At the HSE06 level, NbMoN (space group P31m) (remark: doubtful: it includes the strain energy of another functional's geometry) shows a formation energy of -0.65 eV per atom.

According to PBEsol, Zr2WSi6 (space group C222) has a formation energy of -0.56 eV per atom.

According to PBEsol, ZnMg3SeS3 (space group Pmm2) has a formation energy of -1.22 eV per atom.

According to SevenNet-l3i5 (machine-learned potential), LaYAl2 (space group Amm2) has a formation energy of -0.39 eV per atom.

According to r²SCAN+D3(BJ), HfZr3S3Se5 (space group P3m1) has a formation energy of -1.69 eV per atom.

At the OFR2 level, MgHg2Te3 (space group Imm2) shows a formation energy of -0.40 eV per atom.

According to MS2, scheelite-type ZrGeO4 (remark: doubtful: it includes the strain energy of another functional's geometry) has a formation energy of -2.65 eV per atom.

At the LDA level, VPtGa (space group P-62m) (remark: doubtful: it includes the strain energy of another functional's geometry) shows a formation energy of -0.43 eV per atom.

According to PET-OMAD-S (machine-learned potential), In2GaAs2Bi (space group Cm) has a formation energy of -0.10 eV per atom.

According to HSE06, PbGeO4 (space group P2_1/c) has a formation energy of -1.06 eV per atom.

According to PBEsol, ScSb3S6 (space group R-3) has a formation energy of -0.65 eV per atom.

At the rMS-RPBEl level, Ag2ZnSiSTe3 (space group Cm) shows a formation energy of -0.18 eV per atom.

According to PBEsol, Sc4PdAg (space group Cmmm) has a formation energy of -0.34 eV per atom.

According to PET-OMAD-S (machine-learned potential), vacancy-ordered double perovskite Cs2TiCl6 has a formation energy of -1.92 eV per atom. Experiment gives Cs2TiCl6 (Fm-3m) a formation enthalpy of -1797 kJ/mol, or -2.069 eV/atom.

According to optB88-vdW, Li2BaCaAs2 (space group P-3m1) has a formation energy of -1.19 eV per atom.

According to LDA, Mo2IrRh (space group I4/mmm) has a formation energy of -0.28 eV per atom.